First-principles data

Crystal  Space group  Case  Method  Remark  Result
HfSnPtS₆  P3m1  point defect Pt_Sn (q = 0), 36-atom cell, from the pure elements  LDA  doubtful: it includes the strain energy of another functional's geometry  formation enthalpy -0.27 eV
Sc₃O(11-20) slab  P6₃22  5.6 Å film  HSE06  doubtful: it includes the strain energy of another functional's geometry  surface formation energy 1.47 J/m2
Hf₂FeCu  Fm-3m  point defect Hf_Fe (q = 0), 32-atom cell  r2SCAN+rVV10  -  density of states within about 0.4 eV of the Fermi energy 0.712 states/eV per atom; total spin magnetic moment of the cell 0.034 Bohr magnetons; largest on-site spin moment 1.500 Bohr magnetons
L21 NbRu₂Al  -  point defect Ag_Nb, 1 in 8  PBEsol  -  density of states within about 0.4 eV of the Fermi energy 0.333 states/eV per atom
In4Bi  C2/m  (010) surface, 7.0 Å film  r2SCAN  doubtful  work function Φ 4.08 eV
ordered Hf₀.₆Ti₀.₄C  Immm  point defect V_Hf (q = 0) (site 2 of 2), 30-atom cell  r2SCAN  -  density of states within about 0.4 eV of the Fermi energy 0.258 states/eV per atom
M-YTaO4  C2/c  Pd substituting for Ta, 1 in 4  HLE16  -  total spin magnetic moment of the cell 1 Bohr magnetons; largest on-site spin moment 0.277 Bohr magnetons
Mg₃RhAg₂  P4/mmm  -  r2SCAN  -  heat of formation -0.32 eV per atom